Q: What does r²SCAN+rVV10 give for Pb3CdS4 (Imm2)?
A: The calculated band gap is 1.19 eV.

Q: What does HSE06 give for a neutral In vacancy in TmNi4In (F-43m) (24-atom cell)?
A: The spin polarisation near the Fermi level is -17.21 % and the largest spin moment on one atom is 1.910 μB.